compound; symmetry; theory; result
BaSrSnO4; #36; DFT-PBEsol; average nearest-neighbor distance around Ba (CN = 8) 2.790 angstrom
ordered Ba0.5Ca0.5Zn2O3; #12; hybrid DFT (HSE06); "average nearest-neighbor distance around Ba (CN = 8) 2.729 angstrom; average nearest-neighbor distance around Ca (CN = 8) 2.687 angstrom"